Formula & Space group & Functional & Mixing energy relative to CaMgO$_2$ and ZnMgO$_2$ in the Pmmn structure [meV/atom] \\
\hline
CaZnMg2O4 & Pmm2 & rigid-ion Morse (force field) & 62.49 \\